Formula, System, Method, Remark, "ICOHP(Br-Ti), mean for added Br bonded to 1 Ti [eV]", ICOBI-derived mean bond order of Br–Ti bonds formed by added Br having 1 Ti in the first coordination shell
"HBr-treated TiO2 anatase (101) (bare before treatment, 3.4 HBr/nm² adsorbed)", surface unit cell of 1.16 nm², r2SCAN+rVV10, from a provisional projection, -3.74, 0.87
"TiN(100) surface carrying 1.4 adsorbed bromine atoms per nm², with no adsorbates beforehand", surface unit cell of 0.71 nm², r2SCAN+rVV10, from a provisional projection, -3.40, 0.67